Within vdW-DF3-opt1, AuI in P-3m1 is found to have a minimum optical phonon frequency ω_min at the Γ point (imaginary modes negative) of -48.77 cm^-1.
HfPd2 in Fmmm was studied in HSE, where its mean atomic volume equals 17 A^3/atom.